DFT results

Compound, Symmetry, Case, Functional, Average O 1s binding energy (core-hole method) [eV], Site-to-site spread in O 1s binding energy (max − min) [eV]
Ba8Fe7GaSi4O28, P2, element: O, "r2SCAN, with a core hole", 529.86, 3.93
LuCuO2, P42/mmc, -, "r2SCAN, with a core hole", 529.76, 0.00